First-principles data

GGA-PBEsol gives NbCu (Pmmn) a ν<sub>H</sub> of 0.368, a speed of sound (longitudinal, polycrystalline) of 5.247 km s⁻¹, a transverse sound velocity v<sub>t</sub> of the polycrystalline aggregate of 2.396 km s⁻¹ and a θ<sub>D</sub>^el of 327.5 K. GGA-PBEsol predicts that CaTeO4 (P2/c) has a K<sub>0</sub> of 102 GPa. MS-PBEl gives TiIrCoAl (F-43m) (8 GPa) a magnetic moment per atom of 0.2 μB per atom. GGA-PBEsol gives KAgF<sub>2</sub> (P6<sub>3</sub>/mmc) (-3% biaxial strain parallel to (11-20)) a V/N of 16 Å³ per atom. GGA-PBEsol predicts that VIr (P2<sub>1</sub>/m) has an average nearest-neighbor distance at the 12-coordinate V site of 2.672 Å. SCAN gives Ca<sub>2</sub>ZnSi (Amm2) a V/N of 25 Å³ per atom. MN12-L predicts that Bi<sub>2</sub>O<sub>2</sub>Te (I4/mmm) (-0.8% biaxial strain parallel to (110)) has a computed band gap of 0.0 eV. TPSS predicts that Ca<sub>3</sub>BeN<sub>2</sub>O (P4/mmm) has an electron effective mass m* of 0.34 m0.